{"compound": "WSSe", "space_group": "P3̄m1", "method": "DFT-r2SCAN", "direction-averaged hole mass mh (harmonic mean) [m_e]": 0.707}
{"compound": "Zn₂HfSnO₆", "space_group": "R3", "method": "DFT-PBEsol", "static relative permittivity": 22.5}
{"compound": "Sc₂In₃AlN₆", "space_group": "Pm", "system": "lead replacing indium (PbIn) (site 2 of 3), 1 in 6", "method": "mBJ", "largest local magnetic moment (spin contribution) [μ_B]": 0.188}
{"compound": "Ag₂NiSn", "space_group": "P4/nmm", "system": "(100) face, 6.2 Å film", "method": "DFT-PBEsol", "surface energy σ [J/m²]": 1.14}
{"compound": "TiGa₃", "space_group": "Pm3̄m", "system": "(111) face, 9.1 Å film", "method": "WC", "remark": "doubtful: it includes the strain energy of another functional's geometry", "surface energy σ [J/m²]": 0.61}
{"compound": "dibismuth tritelluride", "space_group": "R3̄m", "system": "2D form, 2 layers", "method": "PBE+D3(BJ)", "electron affinity χ [eV]": 4.40, "lab value": "Bi2Te3 (R-3m): electron affinity 5.2 eV"}
{"compound": "Cd₂MgSe₃", "space_group": "I4̄m2", "system": "(100) face, 10.7 Å film", "method": "HSE06@PBE", "theoretical band-gap energy [eV]": 2.46}
{"compound": "Cd₅S₃SeTe", "space_group": "R3m", "system": "arsenic replacing tellurium (AsTe), 1 in 4", "method": "PW91", "remark": "doubtful: the moment doesn't fit the electron count, so bands are partly filled on this k-mesh", "theoretical energy of the lowest unoccupied state relative to the highest occupied state [eV]": 0.000}